DFT results

Crystal	System	Functional	Remark	Transition level above valence band of 4H-SiC (0/-1) [eV]	Transition level below conduction band of 4H-SiC (0/-1) [eV]	Transition level above valence band of amorphous SiO2 (0/-1) [eV]	Transition level below conduction band of amorphous SiO2 (0/-1) [eV]
Si vacancy close to the SiO$_{2}$/4H-SiC interface, SiO$_{2}$ covering both polar faces of the 4H-SiC	SiO$_{2}$ on Si-face 4H-SiC(0001), interface 1, 5.8 Å deep in the 4H-SiC, site with 4 C neighbours	DFT-HSE06	one site in one model; a metastable level; the defect moves or rebonds away from this site; this method missed its lab check	2.47	0.67	4.56	2.92